| compound | symmetry | system | functional | remark | result |
|---|---|---|---|---|---|
| Ca3LaSn12 | P4/mmm, tetragonal | neutral La on the Ca site (La_Ca) (site 1 of 2), supercell size: 32 atoms | r²SCAN | - | mean outward shift of the defect site's first shell of neighbours 0.036 Å; largest shift of a host atom 0.055 Å |
| Au2SbTe | R-3m, rhombohedral | - | GGA-PBEsol | - | elastic Debye temperature 159.2 K |
| SrCoO6At | P312 | - | PET-MAD-S 1.6 (machine-learned potential) | - | lowest optical phonon at the zone centre (negative if imaginary) 122.0 cm⁻¹ |
| YScMn2CSi2 | Cm, monoclinic | Cu-on-Mn substitution (Cu_Mn) (site 1 of 2), 1 out of 8 | HSE | doubtful: it includes the strain energy of another functional's geometry | substitution energy -0.14 eV |
| La5Ga2Sn | I4/mcm, tetragonal | neutral Sn on the Ga site (Sn_Ga), supercell size: 32 atoms | GGA-PBEsol | - | density of states within about 0.4 eV of the Fermi level 1.126 states/eV per atom |
| ZnSiO3 | Ibam, orthorhombic | Mn-on-Si substitution (Mn_Si), 1 out of 8 | AM05 | - | net spin moment of the cell 3 μB; largest spin moment on one atom 2.506 μB |
| TiNi7 | Fm-3m | V substituting for Ti, 1 in 4 | GGA-PBEsol | - | density of states within about 0.4 eV of the Fermi level 1.313 states/eV per atom; spin polarisation near the Fermi level -25.08 %; net spin moment of the cell 7.332 μB; largest spin moment on one atom 0.543 μB |
| TiCu2Al4 | R3m, rhombohedral | (11-20) slab, thickness t = 4.2 Å | rev-vdW-DF2 | - | density of states within about 0.2 eV of the Fermi level 0.681 states/eV per atom |
| In7AlAs5Sb3 | Pm, monoclinic | - | HISS | - | calculated widest gap near the Fermi level 0.514 eV; calculated gap between filled and empty levels 0.514 eV |
| SrPd2SnAs | P4/nmm, tetragonal | neutral Sn vacancy defect (Vac_Sn), 30-atom supercell, elemental reference states | GGA-PBEsol | doubtful: it relaxed to a cell whose proportions differ from the given one's by over 8% | formation energy 2.23 eV |
| LaRuFeSi2 | I-4m2, tetragonal | - | r²SCAN | - | calculated band gap 0.00 eV |
| Sc3Rh2Ag | P4/mmm | neutral Rh vacancy, 24-atom cell | HSE | - | density of states within about 0.4 eV of the Fermi level 0.521 states/eV per atom |
| Mg4Pd2GaAl | P-6m2, hexagonal | (11-20) slab, thickness t = 4.4 Å | r²SCAN | - | mean distance to the nearest neighbour 2.617 Å; distance between the film's outermost nuclei 2.478 Å; shortest distance between two atoms 2.408 Å |
| CaNi2P2O8 | R-3, rhombohedral | neutral O vacancy defect (Vac_O) (3-fold site), supercell size: 52 atoms | r²SCAN50 | - | calculated widest gap near the Fermi level 8.829 eV; calculated gap between filled and empty levels 8.829 eV; net spin moment of the cell 0.000 μB; largest spin moment on one atom 1.842 μB |
| Mg3CdSc6Ag2 | I4mm, tetragonal | - | MACE-MPA-0 (machine-learned potential) | - | bulk modulus 57 GPa |
| La2Co4SiGeN2 | Amm2, orthorhombic | - | r²SCAN | - | formation energy -0.68 eV per atom |
| Ru4Co3Ir5 | C2, monoclinic | - | r²SCAN+rVV10 | - | net magnetic moment 0.37 μB per atom |
| Ga4PAsSb2 | I-4, tetragonal | N-on-P substitution (N_P), 1 out of 4 | HSE | doubtful: it includes the strain energy of another functional's geometry | substitution energy 1.57 eV |
| Ga4AlSb5 | I-4, tetragonal | (100) slab, thickness t = 19.4 Å | WC | doubtful: it includes the strain energy of another functional's geometry | surface energy 0.70 J/m² |
| Gd3Cu3Sb4 | I-43d, cubic | neutral Sb on the Cu site (Sb_Cu), supercell size: 40 atoms | HSE | doubtful: the k-mesh, or the interpolation on it, may be too coarse | net spin moment of the cell 84 μB |
| IrCo2Ga | F-43m | - | HSE | - | net magnetic moment 0.87 μB per atom |
| NbMoS2Se2 | P-1, triclinic | neutral Se on the S site (Se_S) (next to 2 Mo and 1 Nb), supercell size: 24 atoms | GFN1-xTB (tight binding) | - | density of states within about 0.4 eV of the Fermi level 0.667 states/eV per atom |
| CaLaPd4Ge2 | P-6m2, hexagonal | Al-on-Ge substitution (Al_Ge), 1 out of 8 | r²SCAN | - | density of states within about 0.4 eV of the Fermi level 0.529 states/eV per atom |
| CsMgTlTe2 | C2/m, monoclinic | - | r²SCAN | - | mean distance from Tl to its 3 nearest neighbours 3.198 Å |